DFT results

Compound; Space group; System; Functional; Remark; Result
ordered Cd0.5Hg0.5S0.5Se0.5 (11-20); R3m; 8.6 Å slab; DFT-r2SCAN; -; EA 4.52 eV
M'-YTaO4; -; substitutional N on the O site (4-fold site), dopant: N, 12.5%; DFT-r2SCAN; doubtful; highest spin moment of any atom 0.490 Bohr magnetons
TaTi3Zn2Si2; Fmm2; -; AM05; -; "DOS near EF (about ±0.4 eV) 0.649 states/eV per atom; formation energy referenced to the Pmmm phases of Ti2ZnSi and Ta2ZnSi -10.02 meV atom⁻¹"
WMoSi4; C2/m; (110) surface, 8.9 Å film; DFT-PBE; -; "mean distance to the closest neighbouring atom 2.556 Å; slab thickness between the outermost nuclei 7.691 Å; minimum nearest-neighbour distance 2.527 Å"